- C dangling bond (backed by three C, a C on a Si site of the top layer) with added NH2 near the interface of SiO2 on the polar faces of 4H-SiC (model 4), 1.1 Å inside 4H-SiC from interface 1, SiO2/4H-SiC on the (0001) Si face: r2SCAN (remark: one site in one model; shallow levels aren't counted; a lower structure may be missing; the defect moves or rebonds away from this site; its depth differs with its charge) stable charge with the Fermi level at the VBM of 4H-SiC 1 e, stable charge with the Fermi level at the CBM of 4H-SiC 0.00 e